amorphous SiBOx (Si:B = 79:21) by r2SCAN with HSE06's shift (remark: a learned potential made the glass) => calculated E_g (Tauc) 8.288 eV, index of refraction at 633 nm 1.465
amorphous AlTiZrSiOx (Al:Ti:Zr:Si = 61:17:15:7) by r2SCAN with HSE06's shift (remark: a learned potential made the glass) => calculated E_g (Tauc) 4.526 eV, index of refraction at 633 nm 1.890